Formula	System	Functional	Remark	Result
clean Ru(0001)	reaction Hf(NEtMe)4 → C12H31HfN4* + H* (by C-H scission; Hf(NEtMe)4 = tetrakis(ethylmethylamido)hafnium) at a full inhibitor layer of ethanol (bound by EtOH → C2H5O* + ½ H2; 5.7 per nm²), A = 1.57 nm² per cell	r2SCAN+rVV10	an unconfirmed saddle; the inhibitors move aside, over an unknown barrier	C–H distance between the reacting atoms in the transition state 1.87 angstrom; H–Ru distance between the reacting atoms in the transition state 1.71 angstrom; C–Ru distance between the reacting atoms in the transition state 3.34 angstrom
clean W(110)	reaction Mo(NMe2)4 → C8H23MoN4* + H* (by C-H scission; Mo(NMe2)4 = tetrakis(dimethylamido)molybdenum) at a full inhibitor layer of acetic acid (bound by AcOH → C2H3O2* + ½ H2; 7.4 per nm²), less one molecule per cell,, A = 1.48 nm² per cell	r2SCAN+rVV10	an unconfirmed saddle; the inhibitors move aside, over an unknown barrier	C–H distance between the reacting atoms in the transition state 1.91 angstrom; H–W distance between the reacting atoms in the transition state 1.85 angstrom; C–W distance between the reacting atoms in the transition state 3.64 angstrom
bare Cu(111)	reaction Hf(OtBu)4 → C16H35HfO4* + H* (by C-H scission; Hf(OtBu)4 = tetrakis(tert-butoxo)hafnium) at a full inhibitor layer of acetylacetone (enol) (bound by Hacac → C5H7O2* + ½ H2; 2.7 per nm²), 1.48 nm² cell	r2SCAN+rVV10	the inhibitors move aside, over an unknown barrier	C–H distance between the reacting atoms in the transition state 1.74 angstrom; H–Cu distance between the reacting atoms in the transition state 1.89 angstrom; C–Cu distance between the reacting atoms in the transition state 2.14 angstrom